Calculated properties

| Crystal | Space group | Theory | Aggregate compressional wave velocity V_P [km/s] | Transverse wave speed c_T in a polycrystalline solid [km/s] | Θ_D (elastic) [K] |
|---|---|---|---|---|---|
| LaY3C8 | Immm, No. 71 | HSE06 hybrid DFT | 6.052 | 3.107 | 423.5 |